Compound & Symmetry & Case & Theory & Remark & Substitution energy [eV] \\
\hline
C15 HfZn2 & No. 227 & In on the Zn site (In_{Zn}), substitution level 1/16 & PBE & - & 0.36 \\
SnSi3Ge4 & P1 & Bi substituting for Ge (site 1 of 4), 1 in 16 & MS2 & doubtful: it includes the strain energy of another functional's geometry & 1.66 \\
GaAlO3 & R3c & Cd substituting for Ga, 1 in 8 & MACE-MPA-0 (machine-learned potential) & - & 3.54 \\
AlO6Pb2Ta & No. 123 & N on the O site (N_{O}) (next to 1 Al and 1 Ta), substitution level 1/18 & PBE & - & 4.97 \\
AlB2-type manganese diboride & - & Ni on the Mn site (Ni_{Mn}), substitution level 1/8 & vdW-DF-cx & doubtful: it includes the strain energy of another functional's geometry & 1.61 \\
Al3AsGa3P5 & No. 1 & Sn on the Al site (Sn_{Al}) (next to 2 As and 2 P), substitution level 1/6 & MACE-MPA-0 (machine-learned potential) & - & 1.24 \\
C4GeSi3Sn2 & No. 156 & B on the C site (B_{C}) (next to 3 Si and 1 Sn), substitution level 1/16 & r2SCAN & doubtful & -1.27 \\
Al5As4Sb & R3m & Hg substituting for Al (site 1 of 5), 1 in 20 & PET-OMat-S (machine-learned potential) & - & 1.35 \\
CGe2Si2Sn & No. 156 & Ga on the Sn site (Ga_{Sn}), substitution level 1/4 & PBE & doubtful: it includes the strain energy of another functional's geometry & -0.28 \\
ClMg2P & No. 160 & Se on the Cl site (Se_{Cl}), 1 in every 7, with +1.2% equibiaxial strain parallel to (0001) in the ordered crystal's frame & PBEsol & doubtful: it includes the strain energy of another functional's geometry & 0.77 \\
AlCu & No. 166 & Zn on the Al site (Zn_{Al}), substitution level 1/16 & PET-OMAD-S (machine-learned potential) & - & 0.10 \\
hafnium ditelluride & No. 164 & P on the Te site (P_{Te}), substitution level 1/18 & PBE+D3(BJ) & - & 0.51 \\
ordered In0.5Ga0.5N & No. 156 & S on the N site (S_{N}) (next to 1 Ga and 3 In), 1 in every 18, with +1% equibiaxial strain parallel to (0001) in the ordered crystal's frame & PBE & doubtful: it includes the strain energy of another functional's geometry & 0.94 \\
cuprite (cuprous oxide) & - & N on the O site (N_{O}), substitution level 1/8 & rSCAN & doubtful: it includes the strain energy of another functional's geometry & 2.67 \\
S2SeZn3 & No. 8 & P on the Se site (P_{Se}) (site 2 of 2), substitution level 1/6 & PET-OMat-S (machine-learned potential) & - & 1.46 \\
AlN3Sc2 & No. 164 & O on the N site (O_{N}) (next to 3 Al and 3 Sc), substitution level 1/12 & PBE & doubtful: it includes the strain energy of another functional's geometry & -2.68 \\
Cd2HgTe3 & No. 6 & In on the Cd site (In_{Cd}) (site 4 of 4), substitution level 1/8 & WC & doubtful: it includes the strain energy of another functional's geometry & 0.68 \\
NiAs-type manganese selenide & No. 194 & Ag on the Mn site (Ag_{Mn}), substitution level 1/18 & MACE-MPA-0 (machine-learned potential) & - & 0.20 \\
CaPd2Si2 & I4/mmm & As substituting for Si, 1 in 10 & r2SCAN & - & -0.20 \\
S5SeZn6 & No. 156 & Br on the S site (Br_{S}) (site 5 of 5), substitution level 1/20 & PBEsol & - & 1.87 \\
TaNb2N3 & P-6m2 & Bi substituting for Nb, under +1.5% of biaxial strain in the (0001) plane, 1 in 8 & PBEsol & - & 6.65 \\
Ga3Al3As2Sb4 & P1 & Si substituting for Sb (site 2 of 4), 1 in 8 & MACE-MPA-0+D3(BJ) (machine-learned potential) & - & 0.67 \\
cadmium dolomite (C2CdMgO6) & - & Ga on the Mg site (Ga_{Mg}), substitution level 1/4 & PBE & - & 4.68 \\
ordered W0.5Mo0.5N & No. 156 & S on the N site (S_{N}) (site 3 of 4), substitution level 1/16 & r2SCAN & - & 1.94 \\